Simulation summary

compound; symmetry; theory; remark; total energy with respect to the NiAs structure type [meV/atom]
zinc-blende magnesium selenide; F-43m; GGA-PBEsol; -; 41.32
ScTe; P4/nmm; PET-OMAD-S (machine-learned potential); -; 31.95
niobium monosulfide; P-6m2; RPA@r²SCAN; doubtful: it includes the strain energy of another functional's geometry; 33.21